DFT results

According to r2SCAN on HSE06 geometries, Ga on As's site next to Si on As's site in zinc-blende GaAs (space group F-43m) (charge 0, spin 1/2, about C1 symmetry, nucleus: Ga with 3 Ga at 2.39 to 2.52 Å, part of the defect and with the most spin) (remark: sensitive to the k-mesh; rough, as it's sensitive to the k-mesh; the isotropic part lacks core polarization; in a test radical the isotropic part was over 25% off the all-electron value) has a ⁶⁹Ga isotropic hyperfine coupling of -132 MHz and a dipolar hyperfine coupling T(⁶⁹Ga) (A∥ = A_iso + 2T) of 75.0 MHz.